Computed values

r²SCAN predicts that tetragonal Mn3PtC (P-4m2, no. 115) has a transverse sound velocity v_t of the polycrystalline aggregate of 3.031 km s⁻¹ and a Debye temperature from elastic constants of 431.1 K. PET-OMAD-S (machine-learned potential) gives Hg2Zn3S2Te3 (R3m) (+4.5% shear strain between [1-100] and [11-20]) (remark: without LO-TO splitting) a highest optical phonon frequency at Γ of 306 1/cm. DSH gives monoclinic CsRb3Cl8 (Cm, no. 8) a theoretical E_gap of 4.9 eV. GGA-PBEsol gives orthorhombic Cs2Y2MgCdSe6 (Amm2, no. 38) a formation enthalpy of -1.5 eV/atom. GGA-PBEsol gives Mg2SeTe (R-3m) (at 2 GPa) a mean atomic volume of 22 Å3/atom. GLLB-SC gives monoclinic Pb2HgS3 (C2/m, no. 12) a theoretical lowest direct bandgap of 1.729 eV. HSE gives orthorhombic SnSi3O8 (Cmmm, no. 65) a theoretical lowest direct bandgap of 5.474 eV. GGA-PBEsol gives MgGa2SiN4 (I-42m) (+3% biaxial strain in the (001) plane) (remark: doubtful: two programs disagree under PBEsol) a lattice thermal conductivity parallel to c (300 K) of 52.96 W/m·K.